Mn3Sc2Te3O18 [R32] by r2SCAN+rVV10 (remark: the magnetic order is undecided) -> site magnetic moment (max.) 2.41 μ_B, magnetization 0.12 T, ferromagnetic stabilization energy relative to the lowest competing magnetic order -5 meV per magnetic atom